First-principles data

aqueous-phase scission of the silicon–oxygen bond in Si(OH)<sub>2</sub>F-OSi(OH)<sub>3</sub> (a molecular model for SiO<sub>2</sub>) by the NH<sub>2</sub>O⁻ ion (3 further explicit waters, etchant at 1 mol/L, associative path) was studied in ωB97M-V/C-PCM//B3LYP-D4 (remark: this method missed its lab check), where its ΔG(separated reactants → reactant complex) at 25 °C equals -49.9 kJ mol⁻¹, its G(TS1) − G(separated reactants) for Si–O bond formation with H transfer at 25 °C equals -25.1 kJ mol⁻¹, its free energy of the adduct intermediate relative to the isolated reactants at 25 °C equals -50.5 kJ mol⁻¹, its ΔG‡(TS2) with respect to the separated reactants for Si–O bond scission at 25 °C equals 5.9 kJ mol⁻¹ and its ΔG of the product complex vs. separated reactants (25 °C) equals -33.2 kJ mol⁻¹.
Within PBEsol on HSE06 geometries, the (C<sub>Al</sub>–V<sub>Al</sub>) defect complex in alpha-Al<sub>2</sub>O<sub>3</sub> (charge 0, spin 1, about C1 symmetry, nucleus: Al with 6 O at 1.84 to 1.98 Å, 1.87 Å from the atom with the most spin) (remark: the ground state is unsure) is found to have an e²qQ/h of ²⁷Al of -2.56 MHz and a N↑ − N↓ in the atom's Voronoi cell of -0.004 electrons.
Within HSE06, Ga diffusing interstitially in C-type Y<sub>2</sub>O<sub>3</sub> (path: the lowest for long-range travel, charge +1) (remark: a rival form or path lies close; not checked against measurements) is found to have a migration volume (positive if pressure raises the barrier) of 5.6 Å3, a strain derivative of the migration barrier for biaxial strain in the (001) plane (tensile positive), minimum over orientations of -102 meV/%, a biaxial strain sensitivity of the activation energy for migration, (001) plane, tension positive, signed maximum over orientations of 15 meV/%, a minimum strain derivative of the migration barrier over orientations, uniaxial stress along [110] (tensile strain positive) of -41 meV/% and a maximum strain derivative of the migration barrier over orientations, uniaxial stress along [110] (tensile strain positive) of 14 meV/%.
Within RPBE on rescaled r²SCAN geometries, a free-standing 3.01 nm thick (110) film of CoSi<sub>2</sub> (#225) (16 atomic layers, 300 K, current along [1-10]) (remark: not checked against measurements) is found to have a ballistic Landauer conductance per unit width at μ − E<sub>F</sub> = -0.2 eV of 30.0 G₀/nm, a ballistic Landauer conductance per unit width at μ − E<sub>F</sub> = -0.1 eV of 28.0 G₀/nm, a ballistic Landauer conductance per unit width at μ − E<sub>F</sub> = +0.1 eV of 25.7 G₀/nm and a ballistic Landauer conductance per unit width at μ − E<sub>F</sub> = +0.2 eV of 24.0 G₀/nm.
the gas-phase electron-impact dissociative ionization Ru(NH<sub>2</sub>)<sub>2</sub> + e⁻ → NH<sub>2</sub>⁺ + Ru(NH<sub>2</sub>) + 2e⁻ was studied in CCSD(T)//ωB97X-D3(BJ) (remark: not checked against measurements; a ground state's spin is unsure), where its thermochemical threshold at 0 K equals 14.35 eV.
Within binary-encounter-Bethe (BEB) theory on Hartree-Fock orbitals with an ωB97M-V threshold, gaseous InMe2F (name: fluorodimethylindium) (remark: not checked against measurements) is found to have a total electron-impact ionization cross section Q<sub>ion</sub>(12 eV) of 0.263 Å², a total electron-impact ionization cross section Q<sub>ion</sub>(15 eV) of 0.845 Å², a total electron-impact ionization cross section Q<sub>ion</sub>(20 eV) of 3.03 Å², a total electron-impact ionization cross section Q<sub>ion</sub>(30 eV) of 6.21 Å², a total electron-impact ionization cross section Q<sub>ion</sub>(50 eV) of 9.35 Å² and a total electron-impact ionization cross section Q<sub>ion</sub>(70 eV) of 10.3 Å².
An O atom (bonded to 2 In and 1 Ga; to 2 In, 1 Ga and 1 Zn without the defect; 2.31 Å from the defect) at an O vacancy (charge +2; the missing O was bonded to 2 In and 1 Ga; nearest metals In at 2.1 Å, In at 2.3 Å, Ga at 2.7 Å, Ga at 3.3 Å and Ga at 3.9 Å) in low-density non-crystalline InGaZnO<sub>4</sub> (mass density 4.75 g/cm³) was studied in HSE06 on r²SCAN geometries (remark: such values missed their lab check; a learned potential made the glass), where its ¹⁷O quadrupole coupling C_Q (eQV_zz/h) equals 4.40 MHz.
Within ωB97X-D3(BJ), gaseous TeI2⁺ (doublet, cation of: tellurium diiodide) is found to have a ZPE correction of 0.036 eV.
The reaction Al-O + H2O → Al-OH + H-O of one molecule with one Al-O bond in Al<sub>2</sub>SiO<sub>5</sub> glass (at one 1.87 Å bond picked as typical, with the attacked Al bonded to 5 O, and the leaving O to 4 Al at angles of 84°, 123° and 138° to the bond) was studied in rev-vdW-DF2 on r²SCAN+rVV10 geometries (remark: barely checked against measurements; a learned potential made the glass; probably about 0.2 eV too low, to judge by coupled cluster on molecules; the search is unsure in glasses with a metal; the highest of 2 saddles), where its reaction barrier measured from the free molecule and the empty glass equals 1.82 eV.
ZrO<sub>2</sub>:Sc (Pca2₁, 6.25% cation-site substitution, 1.56% of O sites vacant for charge balance) ((001) film at -1% biaxial strain, one quasi-random Zr30Sc2O63 cell, single domain, axis 1 the long one and 3 along the polarization as counted from fluorite) was studied in LDA (remark: not checked against measurements), where its C44 equals 80 GPa, its C55 equals 89 GPa and its C66 equals 126 GPa.
Within r²SCAN with half a core hole, an O atom (neighbours Zn at 1.89 Å (which has 4 O), Zn at 1.96 Å (4 O), In at 2.05 Å (6 O)) in amorphous In-Ga-Zn-O (In:Ga:Zn = 1:3:6) (defect-free, quenched sample 4, 1 eV broadening, energy scale calibrated to ZnO's measured peak) (remark: not checked against measurements; a learned potential made the glass) is found to have an oxygen K-edge photoabsorption cross section at peak 1 of 2 of 0.85 Mb and an oxygen K-edge photoabsorption cross section at peak 2 of 2 of 1.12 Mb.
gaseous AlF2I (name: difluoroiodoaluminium) was studied in ωB97M-V//ωB97X-D3(BJ), where its energy change on structural relaxation of the cation after vertical ionization equals -0.39 eV and its E(anion, optimized) − E(anion, neutral geometry) equals -0.98 eV.
Within PBEsol on r²SCAN geometries, a disordered hcp Ru<sub>0.917</sub>Al<sub>0.083</sub> solid solution sheared by half of 1/3[1-100] across (0001) (without segregation) (remark: not checked against measurements) is found to have a generalised stacking fault energy of 824 mJ/m².
Within CCSD(T)//PBE0-D3(BJ), the gas-phase reaction Cr(CO)5(PH3) → Cr(CO)5 + PH3 (remark: the program warned about an electronic state) is found to have a bond dissociation energy at 298 K (as an enthalpy) of 155.8 kJ mol⁻¹.
The (N<sub>Si</sub>–Pt<sub>Si</sub>) defect complex in Si (charge 0, spin 1/2, about C1 symmetry, nucleus: Si with 4 Si at 2.35 to 2.36 Å, 5.98 Å from the atom with the most spin) was studied in r²SCAN on HSE06 geometries (remark: this charge is never the stable one; the isotropic part lacks core polarization), where its isotropic part of the ²⁹Si hyperfine tensor equals -32.7 MHz and its anisotropic part b of the silicon-29 hyperfine interaction (where A∥ = a + 2b) equals -4.06 MHz.
The initial uptake of dicarbonyl(cyclopentadienyl)(ethyl)ruthenium after the inhibitor aniline (100 Pa; a layer with a one-molecule gap in each cell wherever it stays) on bare Ru(0001) surface relative to amorphous SiO<sub>2</sub> with 4.1 OH nm⁻² (precursor at 10 Pa) was studied in transition-state theory on rev-vdW-DF2//r²SCAN+rVV10 (no better than guessing on published processes) (remark: this method missed its lab check on sticking probabilities; first steps on ideal surfaces, not a film's selectivity; one patch of a glass that a learned potential made; the slab has a lower form; this approach missed its lab check on selectivity; uptake on Ru(0001) may be too high; uptake on SiO2 is rough), where its log10 of the relative uptake rate on Ru(0001) versus SiO<sub>2</sub> at 150 °C equals 6.7, its log10 of the relative uptake rate on Ru(0001) versus SiO<sub>2</sub> at 250 °C equals 6.4 and its log10 of the relative uptake rate on Ru(0001) versus SiO<sub>2</sub> at 350 °C equals 6.2.
A Ga atom (neighbours O at 1.84, 1.85, 1.86 and 1.95 Å; nearest metal Ga at 2.95 Å; 2.09 Å from the defect) at an O vacancy (charge +1; the missing O was bonded to 4 Ga; nearest metals Ga at 1.7 Å, Ga at 2.1 Å, Ga at 2.2 Å, Ga at 2.3 Å and Ga at 3.3 Å) in Ga<sub>2</sub>O<sub>3</sub> in the amorphous phase was studied in r2SCAN (remark: a learned potential made the glass; this form is never the stable one in HSE06), where its s-orbital spin population in the atom's PAW sphere equals 0.006 electrons, its p-projected spin density integrated over the atomic PAW sphere equals 0.009 electrons and its d component of the site-projected spin magnetisation (PAW sphere) equals 0.008 electrons.
Ir<sub>Al</sub> in AlN (charge +2, no free-carrier scattering, 1e20 defects/cm³, averaged over directions) was studied in PBEsol (partly with r²SCAN force constants) + T-matrix and Boltzmann transport (remark: the same calculation in r2SCAN missed its lab check on dopants that give free carriers; the defect's scattering is probably a little low; from a small supercell, whose images affect the defect strongly), where its lattice thermal conductivity at 300 K with defect scattering from force-constant changes only equals 174 W/mK.
Within r2SCAN, Zr<sub>6</sub>PtSb<sub>2</sub> (#189) is found to have an a-axis length of 7.847 Å and a lattice parameter c of 3.715 Å.
the aqueous cleavage of the Si-Si bond of Si(SiH3)(CH3)(OH)-SiH3 (a cluster model of silicon with carbon) by water (3 further explicit waters, in pure water, direct path with no adduct) was studied in ωB97M-V/C-PCM//B3LYP-D4 (remark: this method missed its lab check), where its ΔG(separated reactants → reactant complex) at 25 °C equals 14.6 kJ mol⁻¹, its Gibbs free energy of TS1 (Si–O formation, Si–Si cleavage and H transfer) relative to the separated reactants at 25 °C equals 115.8 kJ mol⁻¹, its Gibbs energy with respect to the infinitely separated reactants of the intermediate with the bond cleaved and a new group attached to the centre at 25 °C equals 88.7 kJ mol⁻¹ and its ΔG of the product complex vs. separated reactants (25 °C) equals -87.7 kJ mol⁻¹.
Within HSE06-D3//r²SCAN+rVV10, AlCl3 on an initially clean (110) surface of InAs (coverage 0.64 × 10¹⁴ cm⁻², molecular state) (remark: the same calculation in r2SCAN+rVV10 missed its lab check) is found to have an E<sub>ads</sub> (vs. ½ Al<sub>2</sub>Cl<sub>6</sub>) of -1.66 eV.
P trapped at a vacancy of Ru in RuAl (#221) (P next to 7 Ru and 4 Al, one Al atom moved from its own site to a site of Ru) was studied in PBEsol on rescaled r²SCAN geometries (remark: not checked against measurements), where its ZPE-uncorrected E<sub>bind</sub>(P_i–vacancy) with attraction taken as positive equals 4.87 eV and its energy released when the vacancy captures an interstitial P atom (positive if exothermic, with r²SCAN zero-point correction) equals 4.91 eV.
A Zn atom (bonded to 4 O at 1.86 to 2.12 Å) in amorphous In-Ga-Zn-O (In:Ga:Zn = 4:2:3) (defect-free, quenched sample 4) was studied in HSE06 on r²SCAN geometries (remark: such values missed their lab check; a learned potential made the glass), where its C_Q (e²qQ/h) of ⁶⁷Zn equals -31.7 MHz.
The reaction Hf* + 4 F* + CH3OH(g) → Hf vacancy + HfF3(OCH3)(g) + HF(g) at a top Hf atom (originally bonded to 5 F and 1 O) on amorphous HfO2 with 6.7 F per nm² (1.19 nm² cell) was studied in HSE06-D3(BJ)//r²SCAN+rVV10 (remark: r2SCAN+rVV10 missed its lab check on which materials etch; one patch of a glass that a learned potential made; the surface is metastable, as it has a lower form), where its overall reaction energy per atom removed equals 4.30 eV.
an O dangling bond (backed by one Si) near the interface of SiO2 on Si(111) (4.2 Å into the amorphous SiO2 from interface 1) was studied in TASK (remark: one site in one model; shallow levels aren't counted; the defect moves or rebonds away from this site; a metastable neutral radical may be missing), where its ground-state charge state in the p-type limit (E<sub>F</sub> at the Si VBM) equals 1 e and its stable charge state with the Fermi level at the conduction band minimum of Si equals -1 e.
The reaction Si-CH3 + H2S → Si-SH + CH4 of one molecule with one Si-CH3 bond in hydrogenated amorphous silicon carbonitride (SiCN:H) with 39% H (modelled as Si36N22C28H54) (at the bond with the lowest transition state found) was studied in r²SCAN on r²SCAN+rVV10 geometries (remark: barely checked against measurements; the glass is a bond-switching model; probably about 0.2 eV too low, to judge by coupled cluster on molecules; a higher saddle may lie on the way), where its energy barrier relative to the most stable pre-reaction complex at the bond equals 1.61 eV.
Within r²SCAN+rVV10, wurtzite AlN doped with 16.7% In on the cation sites (stress-free, one quasi-random Al40In8N48 cell, uniform polarization reversal through the layered hexagonal structure) (remark: not checked against measurements) is found to have a ΔE<sub>sw</sub> (switching barrier) of 312.3 meV per formula unit, an energy offset of the reversed-polarization state from the starting state, without dopant migration of 0.3 meV per formula unit and a P<sub>s</sub> along c (ΔP/2) of 130.4 μC/cm².
Within r²SCAN with spin–orbit coupling, β′-AgZn (#221) (remark: not checked against measurements) is found to have a Fermi surface area (both spin channels included) of 37.5 Å⁻², a v<sub>F</sub> (Fermi-surface average) of 15.5 ×10⁵ m/s and an electronic density of states at the Fermi energy, N(E<sub>F</sub>) of 0.234 states/(eV atom).
Within r²SCAN ΔSCF on r²SCAN+rVV10 geometries, a surface Si atom (bonded to 3 N, and to F of the adsorbate; 0.2 Å below the adsorbate-free surface's top heavy atom) beside reacted HF (split into F (on Si) and H (on N)) on bare (0001) β-Si<sub>3</sub>N<sub>4</sub> (coverage 0.67 per nm²) (remark: its lab check passed, but had no case like this; the surface is metastable, as it has a lower form; other products may be lower) is found to have a Si 2p3/2 core ionization energy (relative to the vacuum level of the surface with no adsorbate, calibrated using one experimental peak) of 107.81 eV, a XPS chemical shift of Si 2p3/2 from the substrate component of 1.00 eV, an initial-state Si 2p3/2 chemical shift referenced to the substrate signal of 0.56 eV and a final-state component of the Si 2p3/2 CLS (referenced to the substrate line) of 0.44 eV.
Within RPBE, Cr<sub>Ti</sub> in cubic TiC (remark: not checked against measurements) is found to have a V<sub>rel</sub> of -3.7 Å3, a site-projected magnetic moment at the solute, μ<sub>solute</sub> of 1.0 Bohr magnetons, a ΔM<sub>tot</sub> (defective minus pristine cell) of 1.1 Bohr magnetons, a slope of the defect formation energy versus biaxial strain in the (001) plane (tensile positive) of 84 meV/% and a strain derivative of the defect formation energy under uniaxial tension along [100] of 34 meV/%.
The reaction SiH2* → Si* + H2(g) (elimination from an adsorbed fragment; the group's H leaves with one of its own H atoms) bridging neighbouring atoms of two dimers in one row (Ge and Ge) on otherwise clean germanium (001)-(2×1) surface (2.56 nm² cell) was studied in rev-vdW-DF2//r²SCAN+rVV10 (remark: not checked against measurements), where its ΔE to the non-interacting products (reaction energy) equals 0.94 eV, its ΔE(ads. products), pre-desorption reaction energy equals 0.88 eV and its product desorption energy equals 0.06 eV.
Within optB88-vdW//rev-vdW-DF2, the reaction CH2CHCHCO* + O* → CHCHCHCO* + OH* on Ru(0001) (remark: not checked against measurements) is found to have a Δ<sub>r</sub>E for separately adsorbed species of 0.48 eV.